Crystal, System, Theory, Remark, "Nearest-neighbour Ga–O distance, charge state +1 [Å]", Displacement of Ga from the lattice site in charge state +1 [Å], "Nearest-neighbour Ga–O distance, charge state -1 [Å]", Displacement of Ga from the lattice site in charge state -1 [Å]
antiferroelectric PbZrO3, point defect Ga_Zr, DFT (r2SCAN), this charge state isn't settled, 1.92, 0.16, 1.97, 0.04